DFT results

crystal	space group	case	method	result
TiRhAl2	P-6m2	on the lattice of TiAgAl2	DFT (r2SCAN)	lowest zone-center optical phonon frequency (negative if imaginary) 111.3 cm⁻¹
NiRu	R-3m	-	CHGNet 0.3.0 (machine-learned potential)	lowest zone-center optical phonon frequency (negative if imaginary) -28.21 cm⁻¹
AgSSb	Pmn21	-	DFT (LDA)	lowest zone-center optical phonon frequency (negative if imaginary) 32.68 cm⁻¹
HgCd4Se5	R3m	-	PET-MAD-S 1.6 (machine-learned potential)	lowest zone-center optical phonon frequency (negative if imaginary) 19.06 cm⁻¹; isotropic average of the lattice thermal conductivity tensor at room temperature 1.507 W m-1 K-1; κ_L perpendicular to c at room temperature 1.745 W m-1 K-1; phonon thermal conductivity along the c-axis at room temperature 1.032 W m-1 K-1; average κ_L at room temperature (isotopically pure) 1.521 W m-1 K-1
hexagonal-diamond Ge	P63/mmc	+2% uniaxial strain along [1-100]	GFN1-xTB (tight binding)	lowest zone-center optical phonon frequency (negative if imaginary) 49.34 cm⁻¹
ordered Mg0.5Cd0.5SiP2	I-4	+1.2% biaxial strain in the (001) plane	hybrid DFT (HSE06)	lowest zone-center optical phonon frequency (negative if imaginary) 93.30 cm⁻¹
Cu4InMg	F-43m	-	PET-OMat-S (machine-learned potential)	lowest zone-center optical phonon frequency (negative if imaginary) 87.76 cm⁻¹
FeIn2RuSc2	Amm2	-	DFT (PBEsol)	lowest zone-center optical phonon frequency (negative if imaginary) 109.9 cm⁻¹